First-principles data

Pd2PtCo3O6, slab model of the (100) surface, ca. 13 Å thick, in the ordered crystal's own setting, outermost O sites occupied by Se | r²SCAN | electronic density of states near the Fermi level (within about 0.2 eV): 0.224 states/eV per atom
hexagonal Au2InGa2 [#194], (0001) face, 12.8-Å-thick slab | DFT-LDA | electronic density of states near the Fermi level (within about 0.2 eV): 0.376 states/eV per atom
tetragonal PbBi [#123], (110) face, 4.9-Å-thick slab | GGA-PBE | electronic density of states near the Fermi level (within about 0.2 eV): 0.466 states/eV per atom
monoclinic FeNiB2 [#11], (010) face, 9.0-Å-thick slab | revPBE (remark: doubtful) | electronic density of states near the Fermi level (within about 0.2 eV): 0.439 states/eV per atom